First-principles data

With r2SCAN+rVV10, we obtain for the (001) face of K1 P2 Ru2 (I4/mmm) a γ_surf of 0.55 J/m^2.